{"formula": "corundum (alumina)", "case": "Sb substitutional on Al, charge -3, spin 1/2, about C1 symmetry, nucleus: Al with 6 O at 1.86 to 2.06 Å, 2.75 Å from the atom with the most spin", "xc": "PBEsol on HSE06 geometries", "remark": "this charge is never the stable one", "²⁷Al CQ [MHz]": 4.12, "N↑ − N↓ in the atom's Voronoi cell [electrons]": 0.090}